Calculated properties

α-quartz SiO2 [P3221], Y on Si's site, charge +1, spin 1, about C1 symmetry, nucleus: O with 1 Si at 1.66 Å, with the most spin / HSE06 (remark: a lower, rearranged state exists) / ¹⁷O Fermi contact term: -26.3 MHz / ¹⁷O anisotropic hfi parameter (A∥ − a)/2: -66.6 MHz / ¹⁷O quadrupole coupling constant: -15.2 MHz / η: 0.53 / ∫(ρ↑ − ρ↓) dV over the atom's Voronoi cell: 0.935 electrons / integrated s spin density inside the atomic PAW sphere: 0.013 electrons